Q: What does PBEsol give for YPtAs in P6₃/mmc?
A: The density of electronic states g(E) within roughly 0.4 eV on either side of the Fermi level is 0.268 states/eV per atom.